Compound  Symmetry  System  Theory  Remark  Result
bare bixbyite Y2O3(111)  -  surface Y atom (bonded to 5 O, and to O of the adsorbate; 1.0 Å below the adsorbate-free surface's top heavy atom; one of 3 alike) beside reacted HCOOH (split into CHO2 (on Y) and H (on O)), coverage 0.52 per nm²  PBEsol ΔSCF on r²SCAN+rVV10 geometries  its lab check passed, but had no case like this; its calibration, in a metal, may not carry over; other products may be lower; less sure for a transition metal in a compound  Y 3d5/2 core ionization energy (relative to the vacuum level of the surface with no adsorbate, calibrated using one experimental peak) 160.97 eV
c-silicon  -  defect pair of a Zn substitutional and Co in an interstitial position, charge 0, spin 1/2, about Cs symmetry, nucleus: Zn with 4 Si at 2.29 to 2.60 Å and 1 Co at 2.40 Å, part of the defect, 2.4 Å from the atom with the most spin  r²SCAN on HSE06 geometries  the ground state is unsure; may be spin-contaminated; the isotropic part lacks core polarization  isotropic hyperfine coupling constant of ⁶⁷Zn -4.58 MHz; ⁶⁷Zn dipolar hyperfine coupling T (A∥ = a$_{iso}$ + 2T) -4.99 MHz
diffusion of the pair of substitutional W and a vacancy on Ni sites along the (110) twin boundary in MnP-type NiSi  -  -  DFT (r2SCAN)  not checked against measurements  defect segregation energy, E$_{seg}$, from the NiSi bulk to the boundary (negative for attraction) -1.00 eV
amorphous HfO2 with 6.7 F per nm²  -  Cl atom (bonded to Ta, and to Hf of the surface; one of 2 alike) of intact adsorbed TaCl5, coverage 0.84 per nm²  r²SCAN ΔSCF on r²SCAN+rVV10 geometries  not checked against measurements; one small patch, and a learned potential made the glass; the surface is metastable, as it has a lower form  Cl 2p3/2 core-level shift vs. the mean of the 5 Cl atoms bonded to Ta in gas-phase TaCl$_5$ -0.64 eV; initial-state term of the Cl 2p3/2 core-level binding-energy shift relative to Cl with an Ta neighbour in gaseous TaCl$_5$, averaged over 5 such atoms 0.34 eV; screening-induced part of the Cl 2p3/2 core-level shift relative to the average of 5 Cl atoms bonded to Ta in free TaCl$_5$ molecules -0.98 eV
zinc blende Al0.67Sc0.33N with Zn on 4.17% of the cation sites and O on 4.17% of the anion sites  -  stress-free, one quasi-random Al30Sc16Zn2N46O2 cell  r²SCAN+rVV10  not checked against measurements  total energy difference with respect to the wurtzite phase 104.8 meV per formula unit
amorphous gallium-zinc oxide (2:1 Ga:Zn)  -  O atom (bonded to 1 Ga and 2 Zn at 1.80 to 1.93 Å), quenched sample no. 8, free of defects  LAK on r²SCAN geometries  such values missed their lab check; a learned potential made the glass; the sign means little, as η is near 1  ¹⁷O C_Q -3.53 MHz
α-cristobalite SiO$_2$(101) with an F coverage of 4.9 nm⁻²  -  ligand transfer F* + SiBr(CH3)3 → Br* + SiF(CH3)3, which hands Br to a top Si atom (originally bonded to 3 O and 1 F), 1.63 nm² surface cell  transition-state theory on ωB97M-V//r²SCAN+rVV10  r2SCAN+rVV10 missed its lab check on barriers  log10 r (r in s⁻¹ per free site) from the gas phase at 1 Torr, 150 °C -17.1; log10 r (r in s⁻¹ per free site) from the gas phase at 1 Torr, 250 °C -13.7; log10 r (r in s⁻¹ per free site) from the gas phase at 1 Torr, 350 °C -11.4; log10 k$_{ads}$→TS (s⁻¹) at 150 °C, adsorbed state as reactant -10.2; log10 k$_{ads}$→TS (s⁻¹) at 250 °C, adsorbed state as reactant -6.0; log10 k$_{ads}$→TS (s⁻¹) at 350 °C, adsorbed state as reactant -3.1
Rh (metallic rhodium)  Fm$\bar{3}$m  random distribution of Ir on the Rh sublattice, defect-to-lattice-site ratio 25.0:100  DFT (PBEsol)  -  typical spacing from one iridium atom to the closest other iridium atom 2.67 Å; typical separation of Ir from its nearest Rh neighbour 2.67 Å; typical spacing from one rhodium atom to the closest other rhodium atom 2.67 Å
amorphous indium-gallium oxide (1:1 In:Ga)  -  O atom (bonded to 1 In and 2 Ga; 2.62 Å from the defect) at interstitial H (charge +1; as a hydroxyl; nearest metals Ga at 2.4 Å, Ga at 2.5 Å, Ga at 2.5 Å, Ga at 2.6 Å and In at 3.2 Å)  LAK on r²SCAN geometries  such values missed their lab check; a learned potential made the glass  ¹⁷O C_Q 4.42 MHz
an extra Ga atom in amorphous SiO2 with one OH group to six Si  -  charge +1, mean over cells' lowest sites  DFT (r2SCAN)  this method missed its lab check; the glass is a bond-switching model  distance between Ga and the closest atom 2.06 Å
pre-reaction complex of the gas-phase protolysis MoO(NH$_2$)$_2$Cl$_2$ + NH$_3$ → MoO(NH$_2$)$_3$Cl + HCl  -  calculated as a singlet  ωB97X-D3(BJ)  -  H-Cl internuclear distance for the bond formed in going from reactants to products 2.63 Å; Mayer bond index of the H-Cl bond that the reaction creates 0.03
Pd$_2$Si (palladium silicide)  P$\bar{6}$2m  Os in an interstitial position  RPBE on r²SCAN geometries  not checked against measurements; it pushes an atom of Pd off its site  dissolution energy of Os, referenced to bulk Os 1.60 eV